Simulation summary

η-AuSn4 (001) [Ccce, No. 68], 13.0 Å film / optB88-vdW (remark: doubtful) / density of states within about 0.2 eV of the Fermi level 0.453 states/eV per atom
tin(II) oxide, neutral Va_Sn center in a sheet, 36-atom cell / r²SCAN / work function 5.44 eV
titanic chloride [P2/c, No. 13] / PBE+D3(BJ) / density 2.561 g/cm³ / mean distance to the nearest neighbour 2.258 Å / lattice constant a 6.091 Å / lattice constant b 7.184 Å / lattice constant c 5.910 Å / β of the conventional cell 108.0 ° [measured: TiCl4 (phase not stated): density = 2.06 g/cm³ (194 K, solid)]
InBNSb (11-20) [R3m, No. 160], 3.6 Å film / r²SCAN / surface energy 0.42 J/m2